First-principles data

Calculations on Cu4NiCo3 (P3m1, no. 156) with PBEsol+DMFT yield a largest local d moment surviving at long times in the paramagnet of 1.057 Bohr magnetons and a maximum short-time (τ = 0) d-shell moment of 1.692 Bohr magnetons.